{"formula": "mono-Cl-terminated Si(100)-(2×1) (one Cl bonded to each dimer atom)", "case": "etch step (*Si)SiCl3 + HCl(g) → *SiH + SiCl4(g) (HCl breaking the last Si-Si back bond; once the site has reacted with 2 Cl2; Ge in place of one of the site's Si neighbours), 1.18 nm² cell", "xc": "r2SCAN+rVV10", "remark": "this method missed its lab check on barriers; a barrierless path may exist; a higher saddle may lie on the way; a lower path may exist; includes the strain of a crowded layer; other bonds change too; the saddle covers only a later part of the step; the saddle covers only part of the step", "reverse barrier from the adsorbed products [eV]": 3.19}